First-principles data

According to MACE-MPA-0 (machine-learned potential), Ti₃Ni₅Al₄ (space group #25) (remark: doubtful: it relaxed to a cell whose proportions differ from the given one's by over 8%) has a VRH shear modulus G of 48.74 GPa, a VRH Young's modulus of 131.8 GPa, a polycrystalline Poisson's ratio ν (Hill average) of 0.352, a longitudinal sound velocity vl (polycrystalline) of 6.148 km s⁻¹, a transverse wave speed cT in a polycrystalline solid of 2.937 km s⁻¹ and a Debye temperature from elastic constants of 414.6 K.

At the SevenNet-l3i5 (machine-learned potential) level, MnNi₅ (space group #65) shows a VRH shear modulus G of 78.35 GPa, a VRH Young's modulus of 203.9 GPa, a polycrystalline Poisson's ratio ν (Hill average) of 0.301, a longitudinal sound velocity vl (polycrystalline) of 5.601 km s⁻¹, a transverse wave speed cT in a polycrystalline solid of 2.986 km s⁻¹ and a Debye temperature from elastic constants of 447.0 K.

At the PET-OMat-S (machine-learned potential) level, Nb₄Ge₄BiSb₃ (space group #107) shows a VRH shear modulus G of 66.19 GPa, a VRH Young's modulus of 166.9 GPa, a C11 of 227.9 GPa, a C12 of 36.01 GPa, a C13 of 76.12 GPa and a C33 of 216.3 GPa.

According to PET-OMat-S+D3(BJ) (machine-learned potential), InGa₃Al₃Sb₇ (space group #160) has a VRH shear modulus G of 26.32 GPa, a VRH Young's modulus of 67.12 GPa, a C11 of 89.36 GPa, a C12 of 32.54 GPa, a C13 of 26.59 GPa and a C33 of 98.08 GPa.

According to DFT (PBEsol), Na₂HgSnSSe₃ (space group #8) has a VRH shear modulus G of 7.85 GPa, a VRH Young's modulus of 21.48 GPa, a polycrystalline Poisson's ratio ν (Hill average) of 0.368, a longitudinal sound velocity vl (polycrystalline) of 2.762 km s⁻¹ and a transverse wave speed cT in a polycrystalline solid of 1.261 km s⁻¹.

According to DFT (PBEsol), Rb₂Pb₃Te₅ (space group #12) (cell parameters taken from Rb₂Ge₃Te₅) has a VRH shear modulus G of 5.66 GPa, a VRH Young's modulus of 15.71 GPa, a polycrystalline Poisson's ratio ν (Hill average) of 0.387, a longitudinal sound velocity vl (polycrystalline) of 2.126 km s⁻¹, a transverse wave speed cT in a polycrystalline solid of 0.914 km s⁻¹ and a Debye temperature from elastic constants of 93.97 K.

According to PET-OMat-S (machine-learned potential), Cs2BaCd2Se4 (space group C2/m) has a VRH shear modulus G of 9.52 GPa, a VRH Young's modulus of 24.00 GPa, a polycrystalline Poisson's ratio ν (Hill average) of 0.260, a longitudinal sound velocity vl (polycrystalline) of 2.499 km s⁻¹, a transverse wave speed cT in a polycrystalline solid of 1.423 km s⁻¹ and a Debye temperature from elastic constants of 141.3 K.

According to PET-MAD-S 1.6 (machine-learned potential), InPbSb (space group #8) has a VRH shear modulus G of 14.17 GPa, a VRH Young's modulus of 37.65 GPa, a highest Γ-point phonon frequency of the simulation cell of 117.8 cm-1, a polycrystalline Poisson's ratio ν (Hill average) of 0.329, a longitudinal sound velocity vl (polycrystalline) of 2.597 km s⁻¹ and a transverse wave speed cT in a polycrystalline solid of 1.312 km s⁻¹.

According to DFT (PBEsol), HgCd₃S₃Te (space group #156) has a VRH shear modulus G of 14.85 GPa, a VRH Young's modulus of 40.77 GPa, a C11 of 74.82 GPa, a C12 of 45.71 GPa, a C13 of 38.95 GPa and a C33 of 85.87 GPa.

According to PET-OMat-S (machine-learned potential), Ta3Nb2WC6 (space group P3m1) has a VRH shear modulus G of 171.8 GPa, a VRH Young's modulus of 436.4 GPa, a C11 of 533.0 GPa, a C12 of 191.7 GPa, a C13 of 226.9 GPa and a C33 of 494.6 GPa.

According to SevenNet-l3i5 (machine-learned potential), FeRu₄In₅ (space group #123) has a VRH shear modulus G of 31.20 GPa, a VRH Young's modulus of 87.70 GPa, a C11 of 181.6 GPa, a C12 of 134.1 GPa, a C13 of 141.9 GPa and a C33 of 191.4 GPa.

According to MACE-MPA-0 (machine-learned potential), Sc₂ZnAl (space group #123) has a VRH shear modulus G of 44.39 GPa, a VRH Young's modulus of 109.6 GPa, a polycrystalline Poisson's ratio ν (Hill average) of 0.235, a longitudinal sound velocity vl (polycrystalline) of 5.687 km s⁻¹, a transverse wave speed cT in a polycrystalline solid of 3.348 km s⁻¹ and a Debye temperature from elastic constants of 413.2 K.

At the MACE-MPA-0 (machine-learned potential) level, Ba₂Pt₂Au₂BiAsP₂ (space group #99) shows a VRH shear modulus G of 28.37 GPa, a VRH Young's modulus of 75.82 GPa, a polycrystalline Poisson's ratio ν (Hill average) of 0.336, a longitudinal sound velocity vl (polycrystalline) of 3.352 km s⁻¹, a transverse wave speed cT in a polycrystalline solid of 1.665 km s⁻¹ and a Debye temperature from elastic constants of 196.2 K.

At the SevenNet-0 (machine-learned potential) level, MnFeCo₂₀Cu₂ (space group #38) shows a VRH shear modulus G of 58.57 GPa, a VRH Young's modulus of 155.0 GPa, a polycrystalline Poisson's ratio ν (Hill average) of 0.323, a longitudinal sound velocity vl (polycrystalline) of 5.003 km s⁻¹, a transverse wave speed cT in a polycrystalline solid of 2.558 km s⁻¹ and a Debye temperature from elastic constants of 384.2 K.

According to HSE06 hybrid DFT, TiZnAl (space group P63/mmc) has a VRH shear modulus G of 90.02 GPa, a VRH Young's modulus of 215.0 GPa, a C11 of 237.8 GPa, a C12 of 72.76 GPa, a C13 of 50.91 GPa and a C33 of 231.9 GPa.

According to SevenNet-l3i5 (machine-learned potential), CaAgCl₄ (space group #140) has a VRH shear modulus G of 10.57 GPa, a VRH Young's modulus of 28.80 GPa, a C11 of 50.77 GPa, a C12 of 29.89 GPa, a C13 of 22.47 GPa and a C33 of 64.48 GPa.